Si1 Te3 Zn1 (R3m, no. 160), 2D sheet, 1 layer
functional: rev-vdW-DF2
N(E) within ~0.2 eV of E_F: 0.403 states/eV per atom

bcc Fe (Im-3m), (001) surface, 8.5 Å film
functional: DFT-r2SCAN
remark: doubtful: it includes the strain energy of another functional's geometry
surface energy σ: 2.3 J/m^2
experiment: Fe (δ, Im-3m): mean surface energy 2.22 J/m² (high temperature, printed temperature unit doubtful)

tungsten ruthenium oxide WRuO4 (Cmmm, no. 65), (010) surface plane, 6.8 Å film
functional: vdW-DF-C09
WF: 5.6 eV

Ta-V compound TaV4 (C2/m, no. 12), (110) surface plane, 12.2 Å film
functional: DFT-PBE
surface energy σ: 2.4 J/m^2

calcium aluminum silicide CaAl2Si2 (P-3m1, no. 164), Ge substitutional on Si (Ge_Si), 1 in 12
functional: DFT-PBEsol
unit-cell edge length a: 4.136 angstrom
c-axis length: 7.004 angstrom
doped-site bond distance d_avg, averaged over the 4 nearest neighbours: 2.563 angstrom
per-atom volume change ΔV/V_0: 0.242 %

CuO (P42/mmc), (101) surface, 10.2 Å film
functional: DFT-PBE
surface energy σ: 0.6 J/m^2

aluminum gallium arsenide AlGa5As6 (Cm, no. 8), (010) surface plane, 6.1 Å film
functional: DFT-r2SCAN
EA: 4.8 eV

Ba-Au compound BaAu2 (P6/mmm, no. 191), (11-20) surface plane, 12.0 Å film
functional: DFT-PBE
computed electronic band gap: 0.0 eV